According to DFT-r2SCAN, CuPO<sub>4</sub> (space group #15) has an electron effective mass of 4.20 m_e.